{"compound": "freestanding (111)-oriented ZrO2 thin film 5 cation layers thick, cut from the ferroelectric orthorhombic Pca2_1 phase", "system": "polar c axis, coverage of 1 NH3 per 46 Å² on each face", "method": "r2SCAN+rVV10", "remark": "not checked against measurements", "avg. NH3–cation bond length (NH3 bound to 1 cation, negative polar face) [Å]": 2.33, "average Bader charge of NH3 coordinated to 1 cation on the negatively polarized surface [e]": 0.08, "⟨M–O⟩ bond length of 2-coordinated O at the negative polar (P⁻) termination [Å]": 2.02, "average net Bader charge of O with 2 cation neighbors at the P− surface [e]": -1.28, "⟨M–O⟩ bond length of 3-coordinated O at the negative polar (P⁻) termination [Å]": 2.15, "average net Bader charge of O with 3 cation neighbors at the P− surface [e]": -1.34}
{"compound": "a free-standing (100) film of 6 cation layers cut from antipolar orthorhombic (Pbca) HfO2", "system": "indexed on a 10.0 × 5.2 × 5.0 Å cell, with 1 NH3 taken up on each face per 26 Å² cell", "method": "r2SCAN+rVV10", "remark": "not checked against measurements", "average M–NH3 bond length for surface NH3 coordinated to 1 cation [Å]": 2.30, "mean net Bader charge of NH3 attached to 1 cation at the surface [e]": 0.07, "average metal–oxygen bond distance for surface O bonded to 2 cations [Å]": 2.00, "mean QTAIM charge of surface O with 2 nearest-neighbour cations [e]": -1.27, "average metal–oxygen bond distance for surface O bonded to 4 cations [Å]": 2.21, "mean QTAIM charge of surface O with 4 nearest-neighbour cations [e]": -1.36}